Simulation summary

Compound; Case; Functional; Result
product complex for the gas-phase ligand-exchange reaction TaH2(CH3O)3 + SiH4 → TaH3(CH3O)2 + SiH3OCH3; S = 0; ωB97X-D3(BJ); "Si-O bond distance (bond that forms during the reaction) 1.69 Å; bond order (Mayer) of the Si–O bond formed on going from reactants to products 0.90"
ligand redistribution WO(CH3)F3(g) + Al(CH3)3(g) → WO(CH3)2F2(g) + Al(CH3)2F(g); -; ωB97M-V//ωB97X-D3(BJ) (ωB97X-V for some structures); "Eckart κ(T) for the highest transition state at T = 100 °C 1; Eckart κ(T) for the highest transition state at T = 200 °C 1; Eckart κ(T) for the highest transition state at T = 300 °C 1; Eckart κ(T) for the highest transition state at T = 400 °C 1"